First-principles data

DFT (r2SCAN) gives hexagonal LiGd3SiS7 in P6_3, No. 173 a hull distance of 0.0 meV/atom, a cohesion energy of 5.15 eV/atom and a crystal density of 4.96 g cm⁻³. r2SCAN with spin–orbit coupling predicts that tetragonal Ag2SeF6 in P4_2/mnm, No. 136 has a SOC-induced valence-band spin splitting of 0.00 meV, a valence-band spin-splitting constant of 0.00 eV Å, a conduction band spin-splitting energy of 0.00 meV and a conduction-band spin-splitting constant α of 0.00 eV Å.